Calculated properties

At the RPBE level, the coincidence interface of CoAl(110) with Si-terminated 3C-SiC(111) (lattices matched 8:11 by surface cells, in-plane rotation 12.4°, SiC lattice strained to fit by 3.1% and -3.3%) (remark: not checked against measurements; an idealized interface; the interface was relaxed in a higher electronic state; its electronic or magnetic state is unsure) shows a work of separation for cleavage within the CoAl, with its interfacial layer left attached of 3.45 J/m2.